DFT results

DFT-r2SCAN run on Zn3CoBr8, sheet (remark: doubtful: the cell and its end members may not have kept one structure) finished: enthalpy of mixing from the two-dimensional end members CoBr2 and ZnBr2 of the same structure type = 0.220 meV per atom
DFT (LDA) run on ZnCoBr4, sheet (remark: doubtful: it includes the strain energy of another functional's geometry) finished: enthalpy of mixing from the two-dimensional end members CoBr2 and ZnBr2 of the same structure type = -1.664 meV per atom